First-principles data

Crystal & Case & Method & Remark & Arithmetic mean of the O-Ti ICOHP over added O atoms bonded to 5 Ti [eV] & ICOBI bond index of the O–Ti bonds, averaged over added O with Ti coordination number 5 \\
\hline
initially bare TiN(100), after replacing 8.4 N per nm² by O & 0.71 nm² cell & r2SCAN+rVV10 & from a provisional projection & -2.51 & 0.34 \\